{"compound": "HfTeSe₂", "system": "two-dimensional crystal", "method": "DFT-LDA", "vacuum work function [eV]": 4.94}
{"compound": "CsKAgSbCl6", "space_group": "F-43m", "method": "optB88-vdW", "average electron effective mass [m₀]": 0.35}
{"compound": "tetragonal MoSiC₂", "space_group": "No. 115", "system": "(001) in-plane biaxial strain of +3%, no out-of-plane cell relaxation", "method": "DFT (PBE)", "average DOS within approximately ±0.2 eV of the Fermi level [states/eV per atom]": 0.678, "average vF [10⁵ m/s]": 3.863, "strain-induced change in total energy [meV per atom]": 26.39, "mean in-plane stress (negative in compression) [GPa]": 11.25}
{"compound": "trigonal MoReSn₂S₈", "space_group": "No. 156", "system": "(0001) biaxial strain, ε = -2%", "method": "PBE+D3(BJ)", "theoretical band gap Eg [eV]": 0.00}
{"compound": "rhombohedral Mg₅S₃Se₂", "space_group": "No. 160", "method": "MACE-MPA-0 (machine-learned potential)", "Hill-averaged shear modulus GH [GPa]": 18.33, "Hill-averaged Young's modulus [GPa]": 49.19, "C11 [GPa]": 79.08, "C12 [GPa]": 44.05, "C13 [GPa]": 34.18, "C33 [GPa]": 83.32}
{"compound": "trigonal SiSn", "space_group": "No. 156", "system": "(0001) biaxial strain, ε = -1%", "method": "DFT (PBEsol)", "remark": "doubtful: the gap is so narrow that the bands may be inverted", "hole eff. mass (directional harmonic avg.) [m₀]": 0.115}
{"compound": "rhombohedral CdZnSeTe", "space_group": "No. 160", "method": "HSE06@PBE", "theoretical band gap Eg [eV]": 1.46}
{"compound": "orthorhombic W₃GeV₅", "space_group": "No. 42", "method": "SevenNet-0 (machine-learned potential)", "volume per atom [Å3/atom]": 14.4}
{"compound": "InGaS₂", "system": "two-dimensional crystal, at the lattice parameters of InGaSe₂", "method": "DFT (PBEsol)", "remark": "doubtful", "ionisation energy [eV]": 6.05}
{"compound": "orthorhombic AgCuAu₂Sn₂", "space_group": "No. 71", "system": "(010) in-plane biaxial strain of +2%, no out-of-plane cell relaxation", "method": "DFT (PBE)", "theoretical band gap Eg [eV]": 0.00}
{"compound": "MnVP2", "space_group": "P-3m1", "system": "on the lattice of MnVAs2", "method": "AM05", "theoretical band gap Eg [eV]": 0.00}
{"compound": "rhombohedral IGZO (InGaZnO₄)", "space_group": "No. 160", "system": "-3.6% [0001] uniaxial strain", "method": "BLYP", "theoretical minimum direct energy gap [eV]": 1.138, "measured": "unstrained InGaZnO4 (R-3m): band gap = 3.5 eV (single crystal)"}